DFT results

When an O atom (bonded to 2 In and 1 Zn; 3.19 Å from the defect) at two interstitial H from a split H2 (charge 0; as one H on metal and a hydroxyl; the metals nearest to either H are Zn at 1.7 Å, Zn at 1.8 Å, In at 2.7 Å, Zn at 2.7 Å and Zn at 2.7 Å) in amorphous In-Ga-Zn oxide (In:Ga:Zn = 5:1:6) is calculated with r2SCAN (remark: not checked against measurements; a learned potential made the glass; with the core hole its sign may differ), the initial-state contribution to the O 1s binding energy shift from the average over O atoms in the defect-free film is -0.20 eV and the ΔE<sub>B</sub>(O 1s, initial state) with respect to the same site in the defect-free cell is 0.10 eV. When the reaction Cu(P(CH3)3)(acac)* + H* → Cu(P(CH3)3)* + Hacac* on Al/Cu-terminated η2-CuAl(001) (axes b < c < a) (Hacac: acetylacetone (enol), acac: acetylacetonate) is calculated with optB88-vdW//rev-vdW-DF2 (remark: this method puts whole depositions too far uphill), the reaction energy relative to isolated adsorbed species, without coadsorbate interactions is -0.33 eV. When an In atom (bonded to 6 O; to 7 O without the defect; 2.58 Å from the defect) at interstitial H (charge +1; as a hydroxyl; nearest metals Ga at 2.5 Å, In at 2.5 Å, In at 2.6 Å, In at 2.6 Å and In at 3.1 Å) in amorphous oxide of In and Ga in the atomic ratio 3:1 is calculated with r2SCAN (remark: not checked against measurements; a learned potential made the glass; without the cell's charged background, about 0.2 eV higher per unit of positive charge; with the core hole its sign may differ), the initial-state contribution to the In 1s binding energy shift from the average over In atoms in the defect-free film is -0.05 eV and the ΔE<sub>B</sub>(In 1s, initial state) with respect to the same site in the defect-free cell is -0.18 eV. We ran HSE06-D3//r2SCAN+rVV10 on BCl<sub>3</sub> adsorbed on β-Si<sub>3</sub>N<sub>4</sub>(0001) bearing 6.0 Si–H bonds and 6.0 NH groups per nm² (adsorbed without dissociation, 0.67/nm²) (remark: not checked against measurements) and found that its E<sub>ads</sub> (negative for stable adsorption) is -0.68 eV. We ran HSE06 on r2SCAN+rVV10 geometries on P21/c Hf<sub>0.5</sub>Zr<sub>0.5</sub>O<sub>2</sub> with 3.12% of the cations replaced by La and 3.12% by P (σ = 0, single SQS configuration, Hf<sub>15</sub>Zr<sub>15</sub>LaPO<sub>64</sub>) (remark: not checked against measurements) and found that its shift of the highest occupied level from its position in the polar Pca2_1 phase, using anion alignment is -0.03 eV and its ΔE<sub>CBM</sub> vs polar Pca21 phase (anion alignment) is -0.04 eV. We ran r2SCAN on S on O's site next to W on Hf's site in monoclinic HfO2 (P21/c) (in its lowest form at each charge) (remark: its two charges lie on unlike sites or axes; not checked against measurements) and found that its (+/2+) defect level above the top of the valence band is 2.19 eV, its linear pressure coefficient of ε(+2/+1) − E<sub>VBM</sub> is 72 meV/GPa and its pressure coefficient of the (+2/+1) transition level relative to the conduction band, as depth below the CBM is -67 meV/GPa. When SiH2Cl2 adsorbed on Ru/Si-terminated CsCl-type RuSi(110) precovered with 3.1 PF3 per nm² (0.97 nm² cell) is calculated with rev-vdW-DF2 (remark: it may split as it lands), the smallest bond length between Si of the adsorbate and Ru of the surface is 2.37 angstrom, the smallest bond length between H of the adsorbate and Ru of the surface is 1.66 angstrom, the Cl–Si bond distance in the adsorbate is 2.07 angstrom and the max. Si-H bond length (adsorbate) is 1.87 angstrom. When Sr-doped, O-deficient tetragonal Hf<sub>0.5</sub>Zr<sub>0.5</sub>O<sub>2</sub> (P42/nmc) with Sr on 6.25% of cation sites and compensating vacancies on 3.12% of O sites (coherent with the (001) plane of the polar phase at -2% biaxial strain, in its own most stable orientation, one SQS supercell (Hf<sub>15</sub>Zr<sub>15</sub>Sr<sub>2</sub>O<sub>62</sub>)) is calculated with HSE06 on r2SCAN+rVV10 geometries (remark: the same calculation in r2SCAN+rVV10 missed its lab check; the tetragonal cell is distorted, and is tetragonal only on average), the relative energy (polar Pca2_1 film = 0) is -24.6 meV per formula unit. When a single Hf adatom on a MoTe<sub>2</sub> monolayer is calculated with rev-vdW-DF2 (remark: the same calculation in r2SCAN+rVV10 missed its lab check on barriers; the adatom is metastable, as it's lower once it enters or rearranges the surface; assumes that the spin changes freely along the path), the activation energy for adatom hopping along the easiest direction is 0.648 eV. When a palladium-on-gallium substitution (Pd<sub>Ga</sub>) in zinc-blende GaP (charge 0, spin 3/2, about Td symmetry, nucleus: P with 1 Pd at 2.36 Å and 3 Ga at 2.36 Å, 2.36 Å from the atom with the most spin, mean of 4 alike) is calculated with DD-PBE0 on HSE06 geometries (remark: the ground state is unsure; the isotropic part lacks core polarization), the ³¹P Fermi contact hyperfine constant is 75.2 MHz and the axial hyperfine parameter b of phosphorus-31 (with A∥ = a + 2b) is 28.5 MHz. When Si-O bond breaking in the Al silicate model anion SiF<sub>3</sub>-OAl(OH)<sub>3</sub>⁻ by OH⁻ in aqueous solution (1 M etchant, 3 more waters treated explicitly, associative channel) is calculated with ωB97M-V/SMD//B3LYP-D4 (remark: this method missed its lab check; continuum solvation is poor at so high a charge; includes the metal's uptake of water; the metal may hold too few waters; forms with a further bridge, which can be much lower, were left out), the free energy of the pre-reaction complex with respect to the isolated reactants at 25 °C is 16.0 kJ mol⁻¹, the G(first intermediate, adduct) − G(separated reactants) at 25 °C is 41.4 kJ mol⁻¹, the Gibbs free energy of the second intermediate (adduct) relative to the separated reactants at 25 °C is -42.0 kJ mol⁻¹, the Gibbs free energy change at 25 °C from the separated reactants to the third transition state (2 H transfers) is 23.6 kJ mol⁻¹, the ΔG(INT3, adduct) vs. separated reactants at 25 °C is 2.2 kJ mol⁻¹ and the Gibbs free energy of TS4 (Si–O bond formation) relative to the separated reactants at 25 °C is 24.5 kJ mol⁻¹. We ran r2SCAN on an additional iridium atom in the amorphous GeS<sub>2</sub> matrix (E<sub>F</sub> at midgap) (remark: not checked against measurements; a learned potential made the glass; no lower charge was tried; the guest binds to a flaw of the glass in some cells) and found that its energetically favored charge state is -1 e. When an O atom (neighbours Ga at 1.85 Å (which has 4 O), Zn at 1.96 Å (4 O), In at 2.21 Å (6 O)) in amorphous In-Ga-Zn-O (In:Ga:Zn = 1:2:1) (no defects, quench #7, broadening = 1 eV, energy calibrated to expt. ZnO peak) is calculated with LAK with a full core hole on r2SCAN geometries (remark: such values missed their lab check; a learned potential made the glass), the O K-edge absorption onset at a cross section of 0.25 Mb is 532.19 eV, the normalized first moment of the O K-edge XAS spectrum over 528–548 eV is 538.12 eV, the energy position of peak 1 of 2 in the O K-edge X-ray absorption near-edge structure is 534.5 eV and the O K-edge XAS peak position (peak 2 of 2) is 536.8 eV. When the second intermediate in the aqueous oxidation of the Ge-Si bond of Ge(SiH3)(OH)F-SiH3 (a cluster model of SiGe) by HO2⁻ (3 further explicit waters, etchant at 1 mol/L, multistep oxidation; at this point: with the bond broken and nothing in its place) is calculated with ωB97M-V/SMD//B3LYP-D4, the central Ge atomic charge (IAO) is 0.44 e and the IAO partial charge of the leaving silicon atom is 1.01 e. When the homogeneous gas reaction Al(C<sub>2</sub>H<sub>5</sub>)<sub>3</sub> + NH<sub>2</sub> → Al(C<sub>2</sub>H<sub>4</sub>)(C<sub>2</sub>H<sub>5</sub>)<sub>2</sub> + NH<sub>3</sub> (abstraction route) is calculated with PW6B95-D3(BJ)//ωB97X-D3(BJ) (remark: the same calculation in ωB97M-V missed its lab check on activation energies; the saddle lies below the separated products), the enthalpic barrier at 298 K from infinitely separated reactants along the doublet reaction path is -107.3 kJ mol⁻¹. When the band of the Si-O stretch of OH bonded to Hf and Si (one mode per cell) at the reacting site after the step O-HfCl3* + tBuOH → O-HfCl2(OtBu)* + HCl (earlier: HfCl4 binds at O-H and loses Cl as HCl) on hydroxylated (101) face of α-cristobalite SiO<sub>2</sub> with 4.9 OH nm⁻² present as single silanols (1.6 nm² surface cell) is calculated with rev-vdW-DF2 (remark: such values missed their lab check in r2SCAN+rVV10; the product may have lower forms), the harm. freq. is 808 cm-1. When a surface O atom (bonded to 2 Zr, and to Si of the adsorbate; 0.1 Å above the adsorbate-free surface's top heavy atom) beside reacted SiMeCl3 (split into CH3Cl2Si (on O and Zr) and Cl (on Zr)) on bare (-111) surface of monoclinic ZrO<sub>2</sub> (coverage 0.75 × 10¹⁴ cm⁻²) is calculated with PBEsol ΔSCF on r2SCAN+rVV10 geometries (remark: its lab check passed, but had no case like this; other products may be lower), the O 1s core ionization energy (relative to the vacuum level of the surface with no adsorbate, calibrated using one experimental peak) is 536.64 eV and the O 1s BE shift from the substrate signal is 1.30 eV. We ran PBEsol ΔSCF on r2SCAN+rVV10 geometries on a surface N atom (bonded to 2 Ti; accepting an H bond from O; level with the adsorbate-free surface's top heavy atom) beside reacted O3 (split into HO2 (with H from the slab, on Ti) and O (on Ti)) on (111) surface of TiN with a full NH overlayer where the next nitrogen layer would lie (coverage 1.08 × 10¹⁴ cm⁻²) (remark: its lab check passed, but had no case like this; an idealized termination; other products may be lower) and found that its E<sub>B</sub>(N 1s) (E<sub>F</sub> = 0, calibrated to one experimental line) is 395.57 eV and its N 1s BE shift from the substrate signal is -1.86 eV. We ran r2SCAN molecular dynamics on one impact of a neutral 50 eV Ar atom on free h-BN monolayer in vacuum (incident at 75° from the normal, on a line that passes 1.75 Å from N at the top and 1.78 Å from B at the top, slab at 0 K, depths below the host's highest atom, negative above it) (remark: one trajectory, not a mean) and found that its ΔPE at 0.8 fs is -0.03 eV, its ΔPE at 5 fs is -0.02 eV, its ΔPE at 9.2 fs is 0.01 eV, its ΔPE at 13.4 fs is 0.08 eV, its ΔPE at 17.6 fs is 0.18 eV and its ΔPE at 21.8 fs is 0.36 eV. When SiH<sub>3</sub>SiH<sub>2</sub>SiH<sub>2</sub>(ads) on TaSi<sub>2</sub>(10-12) (Si-term., 3.9 N(CH<sub>3</sub>)<sub>2</sub>/nm² preadsorbed) (supercell area of 1.53 nm²) is calculated with rev-vdW-DF2 (remark: the surface itself rearranges; the layer rearranges into a higher form than its reference, and a lower one may exist; an adsorbed state may be short-lived), the shortest Si-Si bond length at the adsorbate/surface interface is 2.32 angstrom, the smallest bond length between Si of the adsorbate and Ta of the surface is 2.61 angstrom, the smallest bond length between H of the adsorbate and Ta of the surface is 1.85 angstrom, the max. Si-H bond length (adsorbate) is 1.81 angstrom and the max. Si-Si bond length (adsorbate) is 2.35 angstrom. We ran RPBE//rev-vdW-DF2 on H<sub>2</sub>* → 2 H* on aluminum-terminated Al<sub>3</sub>Ta(110) precovered with 2.9 iodine atoms per square nanometre (supercell area of 1.4 nm²) (remark: not checked against measurements) and found that its reaction energy relative to isolated adsorbed species, without coadsorbate interactions is -0.45 eV. When scandium and tungsten co-doped HfO<sub>2</sub>, antipolar orthorhombic phase (Pbca), at 12.5% and 6.25% of cation sites, respectively (σ = 0, single SQS configuration, Hf<sub>26</sub>Sc<sub>4</sub>W<sub>2</sub>O<sub>64</sub>) is calculated with r2SCAN+rVV10, the crystal volume per cation-sublattice site is 32.62 Å3. When Si on Al's site in InAl3As4 (P-43m) (an ordered alloy) is calculated with HSE06 (remark: this method missed its lab check), the (−/+) defect level above the top of the valence band is 2.02 eV and the (−/+) defect level below the bottom of the conduction band is 0.13 eV. We ran LDA on α-PbO2-type TiO2 with 1 Ga for Ti and 1 P for Ti in 8 formula units (lowest arrangement found, stress-free) (remark: the same calculation in r2SCAN+rVV10 missed its lab check; these methods wrongly put other TiO2 phases below rutile; the α-PbO2-type cell's phonons weren't tested) and found that its relative energy (rutile = 0) is -22.7 meV per formula unit. We ran r2SCAN+rVV10 on As_Mo in free-standing monolayer 2H-MoS<sub>2</sub> (remark: such values missed their lab check) and found that its (0/+) defect level above the top of the valence band is 0.05 eV, its donor ionization energy (0/+) is 1.72 eV, its vacuum-referenced (+1/0) charge transition level is -6.11 eV, its acceptor ionization energy (−/0) is 0.92 eV, its (−/0) defect level below the bottom of the conduction band is 0.85 eV and its vacuum-referenced (0/-1) charge transition level is -5.24 eV. When the band of the torsion of CH3 bonded to N (3 modes per cell) at the reacting site after the step Hf(NMe2)4 → Hf(NMe2)3* + NMe2* on clean Al(111) (1.1 nm² surface cell) is calculated with r2SCAN+rVV10 (remark: such values missed their lab check in r2SCAN+rVV10; the product may have lower forms), the harmonic wave number of the lowest-energy mode in the band is 305 cm-1 and the highest harmonic normal-mode frequency within the band is 348 cm-1. When an O atom (bonded to 1 Ga and 2 Zn; 2.75 Å from the defect) at an O vacancy (charge +2; the missing O was bonded to 4 Zn; nearest metals Zn at 2.3 Å, Zn at 2.4 Å, Zn at 2.6 Å, Zn at 3.3 Å and Zn at 3.4 Å) in amorphous oxide of Ga and Zn in the atomic ratio 1:5 is calculated with r2SCAN (remark: such values missed their lab check; a learned potential made the glass), the NQCC C_Q for ¹⁷O is 3.93 MHz and the EFG asymmetry parameter η is 0.25. When a silver-on-aluminum substitution (Ag<sub>Al</sub>) in Al<sub>3</sub>N<sub>4</sub>Y (Cm) (chemically ordered alloy, 2a site, 4 N neighbors, mean bond length 1.96 Å) is calculated with DD-RSH-CAM (remark: a further charge may be stable), the minimum stable charge state is -2 e. We ran ωB97M-V//ωB97X-D3(BJ) on the association complex formed by ReCl<sub>5</sub> and SiH<sub>2</sub>Cl<sub>2</sub> in the gas phase before they exchange ligands to yield ReHCl<sub>4</sub> and SiHCl<sub>3</sub> (triplet electronic state) (remark: not checked against measurements; strong spin-orbit coupling is left out) and found that its enthalpy change from the free reactants at 298 K is -10.0 kJ mol⁻¹. When a C atom (bonded to 3 H and C; one of 2 alike) of intact adsorbed acetylacetone (enol) on hydroxylated (0001) surface of hexagonal La<sub>2</sub>O<sub>3</sub> with 10.0 OH groups per nm² (coverage 0.83 × 10¹⁴ cm⁻²) is calculated with r2SCAN ΔSCF on r2SCAN+rVV10 geometries (remark: not checked against measurements; one of several forms of this termination; the surface is metastable, as it has a lower form; at best metastable, as a reacted form is lower; a bond of the surface opens), the initial-state part of the C 1s shift (relative to C bonded to 3 H and C in gaseous Hacac, a mean over 2 such atoms) is -1.17 eV. We ran r2SCAN+rVV10 on the reaction Nb-O + H2S → Nb-SH + H-O of one molecule with one Nb-O bond in amorphous-phase Nb<sub>2</sub>O<sub>5</sub> (in the transition-state structure for one 2.01 Å bond of the attacked NbO5 unit, selected for a low-energy TS, the leaving O bridging 2 Nb at an angle of 151°) (remark: a learned potential made the glass; other bonds change too; the attacked bond doesn't fully break) and found that its imaginary frequency (rest of the glass fixed) is 751 cm-1, its internuclear distance r between the attacked niobium and the leaving oxygen is 2.11 angstrom, its d(Nb–S) between the attacked atom and the S from the molecule is 3.01 angstrom, its distance between the attacking molecule's sulfur and the transferring hydrogen is 1.52 angstrom and its leaving O–transferred H separation is 1.36 angstrom. We ran PBEsol on the band of the scissor of CH2 bonded to C and N (mixed with the antisymmetric deformation of CH3 bonded to C; 2 modes per cell) at the reacting site before the step O-SiH2(NEt2)* + H2O → O-SiH2(OH)* + HNEt2 (earlier: SiH2(NEt2)2 binds at O-H and loses NEt2 as HNEt2) on a-InGaZnO<sub>4</sub> with 6.9 surface OH sites per nm² (1.2 nm² surface cell) (remark: not checked against measurements; one small patch, and a learned potential made the glass) and found that its infrared intensity I<sub>⊥</sub> (per cell, field perpendicular to the surface plane) is 9.1 km/mol.